DFT results

| crystal | symmetry | system | method | DOS near E_F (about ±0.2 eV) [states/eV per atom] |
|---|---|---|---|---|
| IrCoSi | P4/nmm, tetragonal | - | vdW-DF-C09 | 1.169 |
| W2Mo2CrC5 | Amm2, orthorhombic | biaxially strained by -1.5% in the (001) plane | LDA | 0.212 |